First-principles data

* molybdenum tetraboride (P-3m1, trigonal): r2SCAN+rVV10 theoretical band gap 0.0 eV
* GeW2TeSe4 (P3, trigonal): r²SCAN V/N 26 A^3/atom
* Ra2Ba2O7 (Pmma, orthorhombic): G0W0 from r2SCAN quasi-particle gap from single-shot GW 4.59 eV
* Al5Na3Se8 (P422, tetragonal): r²SCAN net spin moment 0.0 μ_B/atom